ωB97M-V/SMD//B3LYP-D4 predicts that the oxidation of the Ge–Ge bond in the Ge model cluster Ge(GeH3)(OH)2-GeH3 by aqueous HOCl (3 further explicit waters, etchant at 1 mol/L, multistep oxidation) (remark: this method missed its lab check; the change with temperature is unreliable; B3LYP-D4 and ωB97M-V disagree, so the saddle may be misplaced; ωB97M-V's barriers for Ge and SiGe are far above those from measured etch rates) has a Δ‡G at 80 °C (greatest increase from the reactants or any preceding local minimum) of 113.9 kJ/mol and a log10 of the per-bond transition state theory rate in s⁻¹ at 80 °C in 1 M etchant of -4.0.

ωB97M-V/SMD//B3LYP-D4 gives the aqueous cleavage of the W-O bond of WO2(OH)-OWO2OH (a cluster model of WO3) by OH⁻ (1 further explicit water, etchant at 1 mol/L, hydrolysis) (remark: this method missed its lab check; the change with temperature is unreliable; the metal has fewer neighbors than in many solids, so may react far more easily than its film; the metal may hold too few waters; with so few waters the separated reactants lie too high, so the etchant seems too reactive; ωB97M-V's barriers on metals are below measured ones; forms with a further bridge, which can be much lower, were left out) a Δ‡G at 80 °C (greatest increase from the reactants or any preceding local minimum) of 6.0 kJ/mol and a log10 of the per-bond transition state theory rate in s⁻¹ at 80 °C in 1 M etchant of 12.0.

ωB97M-V/SMD//B3LYP-D4 predicts that Si–O bond cleavage in Si(OH)F2-OSiH3 (a cluster model of SiO2) by HCl in aqueous solution (3 further explicit waters, etchant at 1 mol/L, its parts already together, associative path) (remark: this method missed its lab check; the change with temperature is unreliable) has a Δ‡G at 80 °C (greatest increase from the reactants or any preceding local minimum) of 90.6 kJ/mol and a log10 of the reaction rate per bond in 1/s from the Eyring equation at 80 °C with the preassociated etchant complex at 1 M of -0.5.

ωB97M-V/SMD//B3LYP-D4 predicts that the aqueous cleavage of the Sn-O bond of Sn(OH)3-OSn(OH)3 (a cluster model of SnO2) by HF (4 further explicit waters, etchant at 1 mol/L, a path on which the metal first binds the new group) (remark: this method missed its lab check; the change with temperature is unreliable; the metal has fewer neighbors than in many solids, so may react far more easily than its film; the metal may hold too few waters; ωB97M-V's barriers on metals are below measured ones; forms with a further bridge, which can be much lower, were left out) has a Δ‡G at 80 °C (greatest increase from the reactants or any preceding local minimum) of 57.0 kJ/mol and a log10 of the per-bond transition state theory rate in s⁻¹ at 80 °C in 1 M etchant of 4.4.

ωB97M-V/SMD//B3LYP-D4 gives the aqueous cleavage of the Al-O bond of [C2H8AlO8]⁺ (SMILES O=C1[O][Al+:1](<-[OH2])(<-[OH2])(<-[OH2])(<-[OH2:2])[O]C1=O, between its mapped atoms) by water (3 further explicit waters, in pure water, water exchange) (remark: this method missed its lab check; the change with temperature is unreliable; ωB97M-V's barriers on metals are below measured ones) a Δ‡G at 80 °C (greatest increase from the reactants or any preceding local minimum) of 37.2 kJ/mol, a log10 of the pseudo-first-order Eyring rate constant per bond in s⁻¹ at 80 °C in pure water of 7.4, a Δ‡G at 160 °C (greatest increase from the reactants or any preceding local minimum) of 44.7 kJ/mol and a log10 of the pseudo-first-order Eyring rate constant per bond in s⁻¹ at 160 °C in pure water of 7.6.

ωB97M-V/SMD//B3LYP-D4 predicts that the aqueous oxidation of the Si-H bond of Si(SiH3)(NH2)(OH)-H (a cluster model of silicon with nitrogen) by HO2⁻ (3 further explicit waters, etchant at 1 mol/L, multistep oxidation) (remark: this method missed its lab check; the change with temperature is unreliable; probably overstates the barrier, as another protonated group would leave first; probably too high, as this functional overestimates saddles with a long O-O bond) has a Gibbs free energy barrier at 80 °C (largest rise from the reactants or any preceding minimum, including off-path minima) of 61.7 kJ/mol and a log10 of the per-bond transition state theory rate in s⁻¹ at 80 °C in 1 M etchant of 3.7.

ωB97M-V/SMD//B3LYP-D4 gives Nb–O bond cleavage in NbO(OH)2-ONbO(OH)2 (a cluster model of Nb2O5) by HF in aqueous solution (3 further explicit waters, etchant at 1 mol/L, a path on which the metal first binds the new group) (remark: this method missed its lab check; the change with temperature is unreliable; a lower path may exist; the metal has fewer neighbors than in many solids, so may react far more easily than its film; the metal may hold too few waters; ωB97M-V's barriers on metals are below measured ones; forms with a further bridge, which can be much lower, were left out) a Gibbs free energy barrier at 80 °C (largest rise from the reactants or any preceding minimum, including off-path minima) of 74.8 kJ/mol and a log10 of the per-bond transition state theory rate in s⁻¹ at 80 °C in 1 M etchant of 1.8.

ωB97M-V/SMD//B3LYP-D4 gives the aqueous-phase reaction of H3PO4 with Si(SiH3)(OH)2-SiH3 (Si cluster model) that breaks the Si-Si bond (3 further explicit waters, etchant at 1 mol/L, direct path with no adduct) (remark: this method missed its lab check; the change with temperature is unreliable) a Δ‡G at 80 °C (greatest increase from the reactants or any preceding local minimum) of 104.0 kJ/mol, a log10 of the per-bond transition state theory rate in s⁻¹ at 80 °C in 1 M etchant of -2.5, a Δ‡G at 160 °C (greatest increase from the reactants or any preceding local minimum) of 121.4 kJ/mol and a log10 of the per-bond transition state theory rate in s⁻¹ at 160 °C in 1 M etchant of -1.7.